First-principles data

[HSE06 on r²SCAN+rVV10 geometries] monolayer SnS in the SnS-type structure, at +4% strain along the armchair axis with the other axis held, in a form with no polar shift, on the polar form's lattice (remark: not checked against measurements): total-energy difference E − E(polar) = 231.31 meV per 4-atom cell
[DFT (PBEsol)] an SnS-type monolayer of GeSe, at +4% strain along the zigzag axis with the other axis held, in a form with no polar shift, on the polar form's lattice (remark: not checked against measurements): total-energy difference E − E(polar) = 36.90 meV per 4-atom cell
[HSE06 on r²SCAN+rVV10 geometries] 2D SnSe (monolayer, SnS prototype), at +4% strain along the zigzag axis with the other axis held, in a form with no polar shift, on the polar form's lattice (remark: not checked against measurements): total-energy difference E − E(polar) = 79.71 meV per 4-atom cell
[r2SCAN meta-GGA] 2D GeS (monolayer, SnS prototype), at -2% biaxial strain, in a form with the cell's two metals shifted opposite ways, on the polar form's lattice (remark: not checked against measurements; the gap closes away from the polar form, so it's sensitive to the k-mesh): total-energy difference E − E(polar) = 258.85 meV per 4-atom cell
[DFT (PBEsol)] 2D SnTe (monolayer, SnS prototype), at -2% strain along the armchair axis with the other axis held, in a form with no polar shift, on the polar form's lattice (remark: not checked against measurements; it has no polar well): total-energy difference E − E(polar) = 0.00 meV per 4-atom cell